crystal & system & functional & remark & Al 2p BE shift (reference: mean peak position inside the amorphous Al$_2$O$_3$, defect absent) [eV] & initial-state (IS) core-level shift ΔE$_{IS}$ of Al 2p, with the mean binding energy inside the defect-free amorphous Al$_2$O$_3$ taken as zero [eV] & screening contribution to the Al 2p binding-energy shift with respect to the average inside the a-Al$_2$O$_3$ without the defect [eV] \\
\hline
amorphous Al2O3 on amorphous SiO2 & Al atom (bonded to 4 O at 1.72 to 1.80 Å; 2.0 Å from the defect's centre; 3.2 Å into the amorphous Al2O3 from the interface) at an O vacancy with added 2 H (charge +4; 2.4 Å into the amorphous Al2O3 from the interface) in a stack & PBEsol ΔSCF on HSE06 geometries & atoms' shifts narrowly missed their lab check; one small model of the interface; includes a wider rearrangement of the stack; an unsure alignment; atoms move off their sites; the passivant doesn't stay bonded at the defect; the frozen core made Al's shifts 12% off in test molecules & 1.55 & 1.44 & 0.11 \\